When a neutral vacant aluminum site (site 3 of 3) in YGa2Al3N6 in Cm, no. 8 (supercell of 36 atoms) is calculated with GGA-PBE, the calculated widest gap near the Fermi level is 1.467 eV and the calculated gap between filled and empty levels is 0.051 eV.
We ran TPSS on a (100) slab of RbO in Immm, no. 71 (6.2 Å thick layer) (remark: doubtful: it includes the strain energy of another functional's geometry) and found that its surface energy is 0.39 J/m2.